Simulation summary

Calculations on the reaction O-H* + Hf(MeCp)2Me(OMe) → O-Hf(MeCp)2(OMe)* + CH4 (Hf(MeCp)2Me(OMe) = methoxo(methyl)bis(methylcyclopentadienyl)hafnium) at a full inhibitor layer of (dimethylamino)trimethylsilane (bound by SiMe3(NMe2) + H* → SiC3H9* + C2H7N; 2.8 per nm²) on a-SiO2 with an OH site density of 4.1 sites/nm² (1.45 nm² periodic slab model) with optB88-vdW//r2SCAN+rVV10 (remark: not checked against measurements; a structure isn't fully relaxed; from a constrained structure, not a true saddle; one patch of a glass that a learned potential made; the slab has a lower form) yield an energy of the transition state with respect to the separated reactants of 2.53 eV, a ΔE‡ (from the adsorbed state) of 3.50 eV and an ETS(inhibited) − ETS(uninhibited), each at its best site of 3.59 eV.
With PBEsol ΔSCF on r2SCAN+rVV10 geometries, we obtain for an N atom (bonded to 2 C and In, and to In of the surface) of intact adsorbed In(NMe2)3 on bare non-crystalline InGaZnO4 (at a coverage of 0.86/nm²) (remark: not checked against measurements; one small patch, and a learned potential made the glass) a core-level N 1s binding-energy shift (relative to N bonded to 2 C and In in gaseous In(NMe2)3) of 0.83 eV.